DFT (r2SCAN) predicts that Au3Ba in R-3m has a unscreened plasma energy of free electrons of 4.34 eV, a least unscreened plasma energy over polarisations of 1.89 eV, a lowest plasmon of 6.89 eV, an interband onset of 0.33 eV, a plasmonic quality −ε1/ε2 at 633 nm of 0.78 and a sunlight absorbed by an opaque piece of 44 %. DFT (r2SCAN) predicts that Cu2SrP2 in P4/nmm has a colour CIELAB (L*) of 59, a colour CIELAB (a*) of 15, a colour CIELAB (b*) of -8 and a colour CIELAB (C*) of 17.